Simulation summary

With WC, we obtain for the (010) facet of orthorhombic AlGaAsSb [Pmm2] (6.3 Å film) (remark: doubtful) a vacuum work function of 4.72 eV.

Calculations on the (010) facet of monoclinic Ag3Ni2PtO6 [C2/m] (13.5 Å film) with DFT (PBEsol) yield a vacuum work function of 4.96 eV.